Simulation summary

| Compound | Symmetry | Case | Functional | Bulk resistivity at room temperature [μΩ-cm] |
|---|---|---|---|---|
| AgZr6Al | P4/mmm | on the lattice of MgZr6Al | DFT (r2SCAN) | 93 |
| RhIr2 | I4/mmm | same cell size and shape as RhCu2 | DFT (r2SCAN) | 3 |
| MgSnNi2 | Fm-3m | - | DFT-PBEsol | 8 |
| V5Al | Cmmm | - | DFT (r2SCAN) | 58 |
| Ta2Mo2CN3 | Pmm2 | - | DFT-PBEsol | 17 |
| TiV2C | Cmcm | - | DFT (r2SCAN) | 48 |
| MgScPt | Cmcm | - | DFT-PBEsol | 22 |
| Mg2Pt6B | Fm-3m | - | DFT (r2SCAN) | 20 |
| VTaCN | P31m | - | DFT (r2SCAN) | 82 |
| TaMoGe2Si2 | Amm2 | - | DFT (r2SCAN) | 16 |
| TiMo2 | P4/nmm | - | DFT-PBEsol | 32 |
| BaRuCuGe2 | I-4m2 | - | DFT (r2SCAN) | 38 |
| RhCu2Al3 | P-3m1 | - | DFT-PBEsol | 8 |
| Ca2Pd3Ge | R-3m | - | DFT-PBEsol | 13 |
| Nb3W5 | Im-3m | - | DFT (r2SCAN) | 4 |
| V3Cu | Cmmm | - | DFT-PBEsol | 25 |